Simulation summary

When La₃GaSb in P2₁/m, #11 is calculated with r2SCAN+rVV10, the net spin moment is 0.31 Bohr magnetons per atom.
When Y₂FeCuC in P4/mmm, #123 is calculated with r2SCAN meta-GGA, the net spin moment is 0.00 Bohr magnetons per atom.
When Ba₂La₂Cu₂Ti₂O₁₁ in P4/mmm, #123 is calculated with r2SCAN meta-GGA, the net spin moment is 0.00 Bohr magnetons per atom.
We ran r2SCAN meta-GGA on CoRhIr6 in P4/mmm and found that its net spin moment is 0.00 Bohr magnetons per atom.
We ran r2SCAN meta-GGA on Sc₅ZrIn₄ in P4/mmm, #123 and found that its net spin moment is 0.04 Bohr magnetons per atom.
We ran r2SCAN+rVV10 on BeSc₆Br₁₀ in P1̄, #2 and found that its net spin moment is 0.00 Bohr magnetons per atom.
We ran r2SCAN meta-GGA on Ti₁₀VBi₅ in I422, #97 and found that its net spin moment is 0.00 Bohr magnetons per atom.
We ran r2SCAN meta-GGA on ScZr₂Ir₂ in Cmcm, #63 and found that its net spin moment is 0.06 Bohr magnetons per atom.